DFT results

a-InGaZnO (In:Ga:Zn = 4:2:3), Zn atom (bonded to 5 O; to 4 O without the defect; 2.46 Å from the defect) at interstitial H (charge +1; as a hydroxyl; nearest metals Zn at 2.5 Å, Zn at 2.5 Å, In at 2.5 Å, Ga at 2.8 Å and Ga at 2.8 Å); HSE06 on r²SCAN geometries (remark: such values missed their lab check; a learned potential made the glass); ⁶⁷Zn quadrupole coupling constant (C_Q) -13.2 MHz
a-InGaZnO (In:Ga:Zn = 3:1:1), Zn atom (bonded to 4 O at 1.99 to 2.08 Å), defect-free, quenched sample 4; r²SCAN with semicore states (remark: such values missed their lab check; a learned potential made the glass); ⁶⁷Zn quadrupole coupling constant (C_Q) 11.5 MHz
a-InGaZnO (In:Ga:Zn = 1:1:2), Zn atom (bonded to 4 O; 3.86 Å from the defect) at an O vacancy holding two H (charge 0; as two H on metals; the missing O was bonded to 2 In and 2 Zn; nearest metals Zn at 2.1 Å, Zn at 2.2 Å, In at 2.2 Å, In at 2.5 Å and Zn at 3.5 Å); LAK on r²SCAN geometries (remark: such values missed their lab check; a learned potential made the glass); ⁶⁷Zn quadrupole coupling constant (C_Q) 11.4 MHz
a-InGaZnO (In:Ga:Zn = 1:1:4), Zn atom (bonded to 4 O; 2.40 Å from the defect) at interstitial H (charge +1; as a hydroxyl; nearest metals Zn at 2.3 Å, Zn at 2.4 Å, Zn at 2.4 Å, In at 2.5 Å and Zn at 2.6 Å); HSE06 on r²SCAN geometries (remark: such values missed their lab check; a learned potential made the glass; includes a lasting rearrangement of the glass); ⁶⁷Zn quadrupole coupling constant (C_Q) 21.4 MHz
a-InGaZnO (In:Ga:Zn = 2:1:3), Zn atom (bonded to 4 O; 2.81 Å from the defect) at interstitial H (charge -1; as a hydroxyl; nearest metals Zn at 2.4 Å, Zn at 2.6 Å, In at 2.7 Å, In at 2.7 Å and Zn at 2.8 Å); HSE06 on r²SCAN geometries (remark: such values missed their lab check; a learned potential made the glass; it may ionize in a larger cell; metals trap two of the electrons, and in HSE06 such forms are almost never as stable as charge +1; includes a lasting rearrangement of the glass; the sign means little, as η is near 1); ⁶⁷Zn quadrupole coupling constant (C_Q) -17.8 MHz
amorphous In-Zn oxide (In:Zn = 1:1), Zn atom (bonded to 5 O; to 4 O without the defect; 3.91 Å from the defect) at an O vacancy (charge 0; the missing O was bonded to 2 In and 1 Zn; nearest metals In at 1.7 Å, Zn at 1.7 Å, In at 1.8 Å, Zn at 3.4 Å and Zn at 3.5 Å); r2SCAN meta-GGA (remark: such values missed their lab check; a learned potential made the glass); ⁶⁷Zn quadrupole coupling constant (C_Q) -33.4 MHz; ηQ 0.54
amorphous indium zinc oxide with an atomic In:Zn ratio of 1:2, Zn atom (bonded to 4 O at 1.95 to 2.00 Å) (the higher in coupling of 2 such), defect-free, quenched sample 1; LAK on r²SCAN geometries (remark: such values missed their lab check; a learned potential made the glass; the sign means little, as η is near 1); ⁶⁷Zn quadrupole coupling constant (C_Q) 10.9 MHz
amorphous indium zinc oxide with an atomic In:Zn ratio of 1:3, Zn atom (bonded to 4 O; 3.51 Å from the defect) at interstitial H (charge -1; as H on metal; nearest metals Zn at 1.7 Å, Zn at 1.7 Å, Zn at 2.5 Å, Zn at 2.7 Å and Zn at 2.8 Å); r2SCAN meta-GGA (remark: such values missed their lab check; a learned potential made the glass; usually not the lowest form at this charge); ⁶⁷Zn quadrupole coupling constant (C_Q) -12.1 MHz; ηQ 0.27
a-InGaZnO (In:Ga:Zn = 1:3:2), Zn atom (with a share of the trapped electrons; neighbours O at 1.93, 2.00 and 2.07 Å; nearest metal Ga at 2.33 Å; 2.52 Å from the defect) at interstitial H (charge -1; as a hydroxyl; nearest metals Ga at 2.5 Å, Zn at 2.5 Å, Ga at 2.6 Å, In at 3.0 Å and Zn at 3.4 Å); HSE06 on r²SCAN geometries (remark: such values missed their lab check; a learned potential made the glass; metals trap two of the electrons, and in HSE06 such forms are almost never as stable as charge +1); ⁶⁷Zn quadrupole coupling constant (C_Q) -19.4 MHz; ηQ 0.76
amorphous gallium zinc oxide with an atomic Ga:Zn ratio of 1:1, Zn atom (bonded to 4 O at 1.92 to 2.46 Å), defect-free, quenched sample 1; r2SCAN meta-GGA (remark: such values missed their lab check; a learned potential made the glass); ⁶⁷Zn quadrupole coupling constant (C_Q) 35.8 MHz; ηQ 0.25
a-InGaZnO (In:Ga:Zn = 5:1:6), Zn atom (bonded to 4 O; to 5 O without the defect; 3.67 Å from the defect) at an O vacancy (charge 0; the missing O was bonded to 1 In, 1 Ga and 2 Zn; nearest metals Ga at 1.5 Å, In at 2.0 Å, Zn at 2.1 Å, Zn at 2.8 Å and Zn at 2.9 Å); LAK on r²SCAN geometries (remark: such values missed their lab check; a learned potential made the glass); ⁶⁷Zn quadrupole coupling constant (C_Q) 18.7 MHz
amorphous gallium zinc oxide with an atomic Ga:Zn ratio of 1:5, Zn atom (bonded to 4 O at 1.92 to 2.04 Å), defect-free, quenched sample 1; r2SCAN meta-GGA (remark: such values missed their lab check; a learned potential made the glass); ⁶⁷Zn quadrupole coupling constant (C_Q) 18.4 MHz; ηQ 0.38
amorphous gallium zinc oxide with an atomic Ga:Zn ratio of 1:2, Zn atom (bonded to 4 O; 3.00 Å from the defect) at an O vacancy holding one H (charge -1; as H on metal; the missing O was bonded to 2 Ga and 1 Zn; nearest metals Zn at 1.6 Å, Ga at 1.8 Å, Zn at 3.0 Å, Ga at 3.2 Å and Zn at 3.3 Å); r2SCAN meta-GGA (remark: such values missed their lab check; a learned potential made the glass; metals trap two of the electrons, and in HSE06 such forms are almost never as stable as charge +1); ⁶⁷Zn quadrupole coupling constant (C_Q) 14.8 MHz; ηQ 0.30
a-InGaZnO4, Zn atom (bonded to 4 O; 3.40 Å from the defect) at an O vacancy holding two H (charge +2; as one H on metal and a hydroxyl; the missing O was bonded to 2 Ga and 1 Zn; nearest metals Ga at 1.8 Å, Ga at 1.9 Å, Zn at 2.5 Å, Zn at 3.9 Å and Ga at 3.9 Å); LAK on r²SCAN geometries (remark: such values missed their lab check; a learned potential made the glass); ⁶⁷Zn quadrupole coupling constant (C_Q) 23.2 MHz
a-InGaZnO (In:Ga:Zn = 1:3:6), Zn atom (bonded to 4 O at 1.94 to 2.11 Å), defect-free, quenched sample 4; r2SCAN meta-GGA (remark: such values missed their lab check; a learned potential made the glass); ⁶⁷Zn quadrupole coupling constant (C_Q) 22.1 MHz; ηQ 0.35
a-InGaZnO (In:Ga:Zn = 4:1:1), Zn atom (bonded to 4 O; 3.97 Å from the defect) at interstitial H (charge -1; as H on metal; nearest metals Zn at 1.6 Å, In at 1.8 Å, In at 3.0 Å, Ga at 3.2 Å and In at 3.2 Å); r2SCAN meta-GGA (remark: such values missed their lab check; a learned potential made the glass; usually not the lowest form at this charge); ⁶⁷Zn quadrupole coupling constant (C_Q) -15.8 MHz; ηQ 0.64
amorphous indium zinc oxide with an atomic In:Zn ratio of 1:5, Zn atom (bonded to 4 O at 1.89 to 2.05 Å), defect-free, quenched sample 2; r2SCAN meta-GGA (remark: such values missed their lab check; a learned potential made the glass); ⁶⁷Zn quadrupole coupling constant (C_Q) -27.5 MHz; ηQ 0.52
amorphous In-Ga-Zn oxide (In:Ga:Zn = 3:1:2), Zn atom (bonded to 4 O at 1.96 to 2.02 Å), defect-free, quenched sample 1; r²SCAN with semicore states (remark: such values missed their lab check; a learned potential made the glass); ⁶⁷Zn quadrupole coupling constant (C_Q) -8.6 MHz
amorphous In-Ga-Zn oxide (In:Ga:Zn = 2:1:1), Zn atom (bonded to 5 O; to 4 O without the defect; 3.57 Å from the defect) at an O vacancy (charge 0; the missing O was bonded to 2 In and 2 Zn; nearest metals Zn at 1.6 Å, In at 1.9 Å, In at 2.2 Å, Zn at 2.4 Å and In at 3.5 Å); r2SCAN meta-GGA (remark: such values missed their lab check; a learned potential made the glass); ⁶⁷Zn quadrupole coupling constant (C_Q) 13.8 MHz; ηQ 0.87
a-InGaZnO (In:Ga:Zn = 5:1:3), Zn atom (bonded to 4 O; 3.91 Å from the defect) at interstitial H (charge -1; as H on metal; nearest metals In at 1.8 Å, In at 2.3 Å, In at 2.4 Å, Zn at 2.7 Å and In at 3.4 Å); r2SCAN meta-GGA (remark: such values missed their lab check; a learned potential made the glass; usually not the lowest form at this charge; includes a lasting rearrangement of the glass); ⁶⁷Zn quadrupole coupling constant (C_Q) 23.9 MHz; ηQ 0.48